With r²SCAN+U, we obtain for Co3Ti(PO4)4 (Pm) an electron mass parallel to the a-axis of 12 m0 and a m_e*[010] of 15 m0. Calculations on LiNpI6 (P-31m) with r²SCAN+rVV10 yield an effective mass of conduction electrons within the a–b plane of 1.7 m0 and a conduction-band effective mass along c of 2.6 m0. Calculations on phosgenite-type Pb2(CO3)Br2 with r2SCAN meta-GGA yield an effective mass of conduction electrons within the a–b plane of 0.54 m0 and a conduction-band effective mass along c of 0.53 m0. Calculations on K2ZrI4Cl2 (C2/m) with r²SCAN+rVV10 yield a m_e*[010] of 0.80 m0 and a conduction-band effective mass along c of 1.1 m0. With r²SCAN+rVV10, we obtain for Ag2BiAlSe4 (Pmn21) a conduction-band effective mass along c of 0.32 m0, an electron mass parallel to the a-axis of 0.50 m0 and a m_e*[010] of 0.92 m0. Calculations on RbUOSe2 (P21/m) with r²SCAN+rVV10 yield a m_e*[010] of 8.1 m0. Calculations on La3(TeO6)(BO3) (P63) with r2SCAN meta-GGA yield an effective mass of conduction electrons within the a–b plane of 1.4 m0 and a conduction-band effective mass along c of 1.6 m0. Calculations on C18H17FN2O (P-1) with r²SCAN+rVV10 yield an electron mass parallel to the a-axis of 3.9 m0 and an effective mass of electrons at an angle of 2° to the crystallographic c axis of 9.0 m0. With r²SCAN+rVV10, we obtain for H3PO4 (P21/c) a m_e*[010] of 0.51 m0, a m_e* at 19° from the (100) plane normal of 0.53 m0 and an effective mass of electrons at an angle of 19° to the crystallographic c axis of 0.55 m0. Calculations on C4H16As2N2O8 (P21/c) with r²SCAN+rVV10 yield an electron m* at 16° relative to the a axis of 0.67 m0, a m_e*[010] of 0.70 m0 and an electron effective mass at 16° from the normal to the ab plane of 0.95 m0. Calculations on BaTaVO6 (P3) with r2SCAN meta-GGA yield an effective mass of conduction electrons within the a–b plane of 8.8 m0 and a conduction-band effective mass along c of 25 m0. With r2SCAN meta-GGA, we obtain for KAuZrS3 (P21/m) a m_e*[010] of 0.54 m0, a m_e* at 3° from [101] of 0.97 m0 and a m_e* at 5° from [10−1] of 16 m0. With r²SCAN+rVV10, we obtain for ZnBeTe2 (Cm) an effective mass of electrons at an angle of 4° to the crystallographic c axis of 0.27 m0, a m_e*[010] of 0.52 m0 and a m_e* at 4° from the (100) plane normal of 0.90 m0. Calculations on CaAgZnF6 (P42nm) with r2SCAN meta-GGA yield an effective mass of conduction electrons within the a–b plane of 13 m0 and a conduction-band effective mass along c of 31 m0. With r²SCAN+U, we obtain for Li2MnSiO4 (Pc) a m_e*[010] of 0.50 m0, an electron m* at 19° relative to the a axis of 0.52 m0 and an electron effective mass at 19° from the normal to the ab plane of 0.54 m0. Calculations on Li2CuO2 (Immm) with r2SCAN meta-GGA yield an electron mass parallel to the a-axis of 2.4 m0, a conduction-band effective mass along c of 8.9 m0 and a m_e*[010] of 35 m0. Calculations on GaI2 (R3c) with r²SCAN+rVV10 yield an effective mass of conduction electrons within the a–b plane of 1.8 m0 and a conduction-band effective mass along c of 0.84 m0. Calculations on Na3Ag3ZnCl8 (R-3m) with r2SCAN meta-GGA yield an effective mass of conduction electrons within the a–b plane of 0.38 m0 and a conduction-band effective mass along c of 0.42 m0. With r2SCAN meta-GGA, we obtain for Ca3SiAs4 (Pnma) an electron mass parallel to the a-axis of 1.1 m0, a m_e*[010] of 1.5 m0 and a conduction-band effective mass along c of 2.8 m0. Calculations on BaY2ZnO5 (Pnma) with r2SCAN meta-GGA yield a m_e*[010] of 0.84 m0, a conduction-band effective mass along c of 0.99 m0 and an electron mass parallel to the a-axis of 4.0 m0. With r²SCAN+rVV10, we obtain for Rb2(O2)Br2 (P-3m1) an effective mass of conduction electrons within the a–b plane of 23 m0. With r²SCAN+U+rVV10, we obtain for CuFeBr2Cl2 (C2) a m_e*[010] of 2.3 m0, a m_e* at 14° from the (100) plane normal of 5.9 m0 and an effective mass of electrons at an angle of 14° to the crystallographic c axis of 8.4 m0. With r2SCAN meta-GGA, we obtain for CsPdCr2O8 (P-3) an effective mass of conduction electrons within the a–b plane of 2.6 m0. Calculations on Ag2GeSeS2 (Cmc21) with r2SCAN meta-GGA yield a conduction-band effective mass along c of 0.12 m0, a m_e*[010] of 0.19 m0 and an electron mass parallel to the a-axis of 0.20 m0.